compound, case, method, remark, ¹⁷O C_Q [MHz]
amorphous Ga2O3, "O atom (bonded to 3 Ga; 3.30 Å from the defect) at an O vacancy (charge 0; the missing O was bonded to 3 Ga; nearest metals Ga at 1.4 Å, Ga at 1.7 Å, Ga at 2.5 Å, Ga at 3.3 Å and Ga at 3.4 Å)", LAK on r2SCAN geometries, such values missed their lab check; a learned potential made the glass, 6.48
amorphous InGaZnO_x (In/Ga/Zn molar ratio 3/1/1), "O atom (bonded to 1 In and 2 Ga at 1.86 to 2.05 Å), pristine structure from quench run 7", LAK on r2SCAN geometries, such values missed their lab check; a learned potential made the glass, 5.81